Simulation summary

Cu3Na4KCl12 (Im-3) was studied in r2SCAN, where its cell volume per atom equals 23.7 Å³ per atom.
Within r2SCAN, Zn20Fe2Tb (Fd-3m) is found to have a terbium 5d occupation number per atom of 3.6, an occupied Tb 5d band centre relative to EF of -1.84 eV, an iron 3d occupation number per atom of 7.2, an occupied Fe 3d band centre relative to EF of -1.83 eV, a zinc 3d occupation number per atom of 10 and an occupied Zn 3d band centre relative to EF of -7.50 eV.
Within r2SCAN, SnAu2La2Si (P3m1) is found to have a cell volume per atom of 25.2 Å³ per atom.
Within r2SCAN, NbHfSi2As2 (P4mm) is found to have a volume-specific absorption cross-section σ_abs/V of a small sphere in H₂O (400–700 nm) of 7.4 μm²/μm³ and a volume-specific absorption cross-section σ_abs/V of a small sphere in H₂O (700–1350 nm) of 5.3 μm²/μm³.
Within r2SCAN, GaBa2 (Pnma) is found to have a magnetic moment per atom of 0.00 μB per atom.
Within HSE06, K2SbF6 (P42/mnm) is found to have a magnitude of the largest Sb magnetic moment within atomic spheres of 0.18 μB.
Within r2SCAN+rVV10 shifted to the HSE06 gap, C20H14Br2 (P2_1/c) is found to have a n (λ = 589 nm, E at 10° to a) of 1.98, a n(589 nm) nearly ⊥ ab of 2.19 and a nb(589 nm) of 2.28.
Within r2SCAN, PdScY2O (P4/mmm) is found to have an interband ε2 at 3 eV of 7.4 and an interband ε2 at 5 eV of 5.7.
YMnCrO5 (P21/c) was studied in r2SCAN+U, where its oxygen 2p occupation number per atom equals 4.9 and its mean energy of the filled oxygen 2p states measured from the valence band edge equals -3.55 eV.
IrNi2Te4 (C2/m) was studied in r2SCAN, where its nickel 3d occupation number per atom equals 8.9, its occupied Ni 3d band centre relative to EF equals -2.14 eV, its iridium 5d occupation number per atom equals 8.1, its occupied Ir 5d band centre relative to EF equals -3.27 eV, its tellurium 5s occupation number per atom equals 1.9 and its occupied Te 5s band centre relative to EF equals -12.24 eV.
Within r2SCAN, SrAu12 (I4/mmm) is found to have an unscreened Drude plasma energy of 5.24 eV, a smallest principal Drude plasma energy ħω_p of 4.70 eV, a localised surface plasmon Q factor (−ε1/ε2) for 633 nm light of 1.1, a solar-weighted absorptance of an optically thick sample of 30 %, a light transmittance τv of a 10 nm layer of 42 % and a width of the photon-energy range with hyperbolic dispersion of 0.00 eV.
Au8Ta (I4/mmm) was studied in r2SCAN, where its unscreened Drude plasma energy equals 5.44 eV, its smallest principal Drude plasma energy ħω_p equals 4.80 eV, its localised surface plasmon Q factor (−ε1/ε2) for 633 nm light equals 0.76, its solar-weighted absorptance of an optically thick sample equals 32 %, its light transmittance τv of a 10 nm layer equals 31 % and its width of the photon-energy range with hyperbolic dispersion equals 0.00 eV.
Mg4Cu2In5 (P2/m) was studied in r2SCAN, where its unscreened Drude plasma energy equals 6.67 eV, its smallest principal Drude plasma energy ħω_p equals 5.75 eV, its ħω of the lowest plasmon equals 11.60 eV, its localised surface plasmon Q factor (−ε1/ε2) for 633 nm light equals 1.8, its solar-weighted absorptance of an optically thick sample equals 15 % and its light transmittance τv of a 10 nm layer equals 18 %.
HfO2 (Pbcn) was studied in r2SCAN, where its hole eff. mass (b direction) equals 2.8 m₀, its a-axis hole effective mass equals 3.1 m₀ and its hole mass parallel to the c-axis equals 3.7 m₀.
CoBi2O6 (P321) was studied in r2SCAN+U, where its ρ equals 8.60 g/cm³.
CuNiSbS3 (P212121) was studied in r2SCAN shifted to the HSE06 gap, where its refractive index for 589 nm light polarised parallel to the a-axis equals 3.94, its nb(589 nm) equals 4.98 and its refractive index n in the crystallographic c direction at λ = 589 nm equals 4.91.
Within r2SCAN, MoWBiNaO8 (I-4) is found to have an E_above_hull of 1 meV/atom, an E_coh per atom of 5.41 eV atom⁻¹, a ρ of 6.71 g/cm³ and a DFT+SOC formation energy of -2.051 eV atom⁻¹.
Within r2SCAN+rVV10, GaPdSrBa (R3m) is found to have an elastic modulus c11 of 38.9 GPa, an elastic modulus c12 of 32.8 GPa, an elastic modulus c13 of 10.0 GPa, an elastic modulus c33 of 20.1 GPa, an elastic modulus c44 of 3.8 GPa and an elastic modulus c14 of 1.9 GPa.
L10 ZnPd (P4/mmm) was studied in r2SCAN, where its electric field gradient Vzz at Pd equals -1.40 ×10²¹ V/m², its EFG asymmetry parameter η at the Pd site equals 0.00, its size of the Pd NMR quadrupolar coupling CQ equals 22.4 MHz, its highest Pd NQR frequency equals 6.71 MHz, its electric field gradient Vzz at Zn equals 0.85 ×10²¹ V/m² and its EFG asymmetry parameter η at the Zn site equals 0.00.
Within r2SCAN+rVV10 shifted to the HSE06 gap, Rb2LiRuCl6 (P-3m1) is found to have a computed E_onset − Eg of 0.13 eV, a direct-transition absorption onset at α = 10 × 10⁴ cm⁻¹ of 4.17 eV, an α at 589 nm (direct transitions only) of 0.087 per μm and an ideal solar cell efficiency for a 0.5 μm thick absorber with direct absorption only of 10.6 %.
Pd5Ca2Si3 (Ibam) was studied in r2SCAN, where its electric field gradient Vzz at Ca equals 0.63 ×10²¹ V/m², its EFG asymmetry parameter η at the Ca site equals 0.63, its size of the Ca NMR quadrupolar coupling CQ equals 0.618 MHz and its highest Ca NQR frequency equals 0.127 MHz.
Within r2SCAN, GaNiYGe2 (Cmmm) is found to have an average interband contribution to Im(ε) in the 800–2500 nm range of 24.
HfZr2Au6 (C2/m) was studied in r2SCAN, where its Hf 5d PDOS at EF (states/eV/Hf atom) equals 1.03, its Zr 4d PDOS at EF (states/eV/Zr atom) equals 0.81 and its Au 5d PDOS at EF (states/eV/Au atom) equals 0.077.
Within r2SCAN, Al3IrMg2 (P6_3/mmc) is found to have a reflectivity at 450 nm of 57 %, a reflectivity at 550 nm of 51 %, a reflectivity at 633 nm of 47 % and a reflectivity at 650 nm of 48 %.